Calculated properties

When VIr on ZnTe(001) is calculated with r2SCAN with HSE06 band edges (remark: this method failed its lab check), the barrier height ΦBn is 1.57 eV and the barrier height ΦBp is 0.39 eV.